Calculated properties

1. CrPdAs (#62), (001) surface plane, 15.1 Å film: GGA-PBEsol surface energy per unit area 1.38 J/m2
2. Nb3Ga2C (P4132), (001) surface, 5.3 Å film: GGA-PBEsol surface energy per unit area 2.65 J/m2
3. Na<sub>5</sub>InO<sub>4</sub> (#59), (010) surface plane, 11.4 Å film: LDA (remark: doubtful: it includes the strain energy of another functional's geometry) surface energy per unit area 0.81 J/m2
4. Ba<sub>2</sub>YS<sub>3</sub> (#164), (10-10) surface plane, 14.4 Å film: HSE (remark: doubtful: it includes the strain energy of another functional's geometry) surface energy per unit area 0.66 J/m2
5. MgMnP (#129), (100) surface plane, 3.7 Å film: r2SCAN+SOC surface energy per unit area 1.05 J/m2
6. TaPd<sub>3</sub> (#59), (001) surface plane, 9.7 Å film: HSE (remark: doubtful: it includes the strain energy of another functional's geometry) surface energy per unit area 1.79 J/m2
7. Mo<sub>3</sub>RuCo<sub>2</sub>Si<sub>3</sub> (#156), (11-20) surface plane, 3.9 Å film: r²SCAN surface energy per unit area 2.18 J/m2
8. HgSe (#59), (100) surface plane, 8.7 Å film: PET-OMat-S (machine-learned potential) surface energy per unit area 0.13 J/m2